First-principles data

At the HSEsol level, ordered Si₀.₅Ge₂.₅N₄ (space group Pm) shows a calculated maximum gap around the Fermi energy of 4.051 eV and a calculated energy gap between occupied and unoccupied states of 4.051 eV.

According to GW (G₀W₀@r2SCAN), the point defect V_Br (q = 0) (next to 3 Cs and 3 K) in CsK₂Br₃ (space group P3̄m1) (supercell of 24 atoms) has a calculated maximum gap around the Fermi energy of 4.402 eV and a calculated energy gap between occupied and unoccupied states of 1.663 eV.